Mn diffusing along the Σ11 (332)[1-10] STGB of fcc Cu by RPBE (remark: the same calculation in r2SCAN missed its lab check) → energy of substitutional Mn above the most favourable Mn configuration there 0.00 eV, relative energy of the substitutional Mn–vacancy pair on Cu sites, referenced to the most stable Mn state there 0.28 eV, ΔE of the Mn interstitial or interstitialcy vs. the most stable Mn configuration there 0.66 eV